## copper thiophosphate [Pmn2<sub>1</sub>]
r2SCAN results
lattice thermal conductivity in its best direction at 300 K by the Boltzmann equation in r2SCAN: 5.87 W/(m K)

## CaCd<sub>2</sub>O<sub>3</sub> [Cmcm]
r2SCAN results
lattice thermal conductivity in its best direction at 300 K by the Boltzmann equation in r2SCAN: 18.88 W/(m K)

## Ga<sub>2</sub>GeS [I-42d], temperature: 300
r2SCAN results
lattice thermal conductivity in its best direction at 300 K by the Boltzmann equation in r2SCAN: 9.32 W/(m K)
mean lattice thermal conductivity with one isotope of each element at 300 K by the Boltzmann equation in r2SCAN: 9.47 W/(m K)
share of the heat-carrying phonons' scattering that is by four-phonon collisions at 300 K by the Boltzmann equation in r2SCAN: 7.9 %
free path beyond which half of the heat is carried at 300 K by the Boltzmann equation in r2SCAN: 108.4 nm
lattice thermal conductivity along a at 300 K by the Boltzmann equation in r2SCAN: 9.30 W/(m K)
lattice thermal conductivity along b at 300 K by the Boltzmann equation in r2SCAN: 9.30 W/(m K)

## double perovskite Ba2ScNbO6 [Fm-3m]
r2SCAN results
lattice thermal conductivity in its best direction at 300 K by the Boltzmann equation in r2SCAN: 6.96 W/(m K)
rise in the lattice thermal conductivity in r2SCAN at 300 K with one isotope of each element: 0.27 %

## Ag<sub>2</sub>InBS<sub>4</sub> [I-4]
r2SCAN results
lattice thermal conductivity in its best direction at 300 K by the Boltzmann equation in r2SCAN: 0.71 W/(m K)

## In4GeSb2Te [I-42m]
r2SCAN+rVV10 results
lattice thermal conductivity in its best direction at 300 K by the Boltzmann equation in r2SCAN: 6.33 W/(m K)

## CuPt-ordered InGaP<sub>2</sub>
r2SCAN results
lattice thermal conductivity in its best direction at 300 K by the Boltzmann equation in r2SCAN: 45.66 W/(m K)
rise in the lattice thermal conductivity in r2SCAN at 300 K with one isotope of each element: 2.7 %

## monoclinic LiYO<sub>2</sub>
r2SCAN results
lattice thermal conductivity in its best direction at 300 K by the Boltzmann equation in r2SCAN: 7.89 W/(m K)
rise in the lattice thermal conductivity in r2SCAN at 300 K with one isotope of each element: 0.57 %

## Cu<sub>2</sub>SiS<sub>3</sub> [Cmc2<sub>1</sub>]
r2SCAN+rVV10 results
lattice thermal conductivity in its best direction at 300 K by the Boltzmann equation in r2SCAN: 6.97 W/(m K)

## Ho2CdTe4 [Fd-3m]
r2SCAN results
lattice thermal conductivity in its best direction at 300 K by the Boltzmann equation in r2SCAN: 2.33 W/(m K)

## Mg<sub>3</sub>CdS<sub>4</sub> [Pmn2<sub>1</sub>], temperature: 300, grain: 20
r2SCAN results
lattice thermal conductivity in its best direction at 300 K by the Boltzmann equation in r2SCAN: 9.44 W/(m K)
mean lattice thermal conductivity with one isotope of each element at 300 K by the Boltzmann equation in r2SCAN: 9.03 W/(m K)
share of the heat-carrying phonons' scattering that is by four-phonon collisions at 300 K by the Boltzmann equation in r2SCAN: 9.5 %
free path beyond which half of the heat is carried at 300 K by the Boltzmann equation in r2SCAN: 129.4 nm
lattice thermal conductivity along a at 300 K by the Boltzmann equation in r2SCAN: 9.13 W/(m K)
lattice thermal conductivity along b at 300 K by the Boltzmann equation in r2SCAN: 7.76 W/(m K)

## Sc<sub>2</sub>InO [P6<sub>3</sub>/mmc], temperature: 300
r2SCAN results
remark: without scattering by electrons; metallic, and in good metals electrons carry most of the heat; the lattice part leaves out scattering by electrons, so may be too high
lattice thermal conductivity in its best direction at 300 K by the Boltzmann equation in r2SCAN: 11.58 W/(m K)
mean lattice thermal conductivity with one isotope of each element at 300 K by the Boltzmann equation in r2SCAN: 10.23 W/(m K)
lattice thermal conductivity along a at 300 K by the Boltzmann equation in r2SCAN: 11.58 W/(m K)
lattice thermal conductivity along b at 300 K by the Boltzmann equation in r2SCAN: 11.58 W/(m K)
lattice thermal conductivity along c at 300 K by the Boltzmann equation in r2SCAN: 7.46 W/(m K)

## Cd<sub>4</sub>ZnSe<sub>5</sub> [I-4], temperature: 300
r2SCAN results
lattice thermal conductivity in its best direction at 300 K by the Boltzmann equation in r2SCAN: 5.59 W/(m K)
mean lattice thermal conductivity with one isotope of each element at 300 K by the Boltzmann equation in r2SCAN: 5.39 W/(m K)
share of the heat-carrying phonons' scattering that is by four-phonon collisions at 300 K by the Boltzmann equation in r2SCAN: 21.1 %
free path beyond which half of the heat is carried at 300 K by the Boltzmann equation in r2SCAN: 188.7 nm
lattice thermal conductivity along a at 300 K by the Boltzmann equation in r2SCAN: 5.59 W/(m K)
lattice thermal conductivity along b at 300 K by the Boltzmann equation in r2SCAN: 5.59 W/(m K)

## LiTa3O8 [P21/c]
r2SCAN results
lattice thermal conductivity in its best direction at 300 K by the Boltzmann equation in r2SCAN: 3.97 W/(m K)

## Si<sub>2</sub>TeSe<sub>2</sub> [Cc]
r2SCAN+rVV10 results
lattice thermal conductivity in its best direction at 300 K by the Boltzmann equation in r2SCAN: 0.74 W/(m K)

## Ba<sub>3</sub>In<sub>2</sub>N<sub>4</sub> [Pnna]
r2SCAN results
lattice thermal conductivity in its best direction at 300 K by the Boltzmann equation in r2SCAN: 1.44 W/(m K)